Computed values

Crystal & Symmetry & System & Functional & Remark & Result & expt. \\
\hline
CaAl$_2$SiO$_6$ & No. 9 & Mn dopant on an Al site, Wyckoff position 4a (0.3, 0.4, 0.97) & r²SCAN with HSE06 band edges & further charges may be stable & (1+/0) level relative to the valence band maximum 3.10 eV; donor ionization energy (1+/0) 3.54 eV; acceptor ionization energy (0/1-) 4.17 eV; (0/1-) level's depth below the conduction band minimum 2.47 eV & - \\
MgCu2 & Fd-3m & - & r²SCAN+rVV10 & - & compression modulus 107 GPa & bulk modulus 88 GPa \\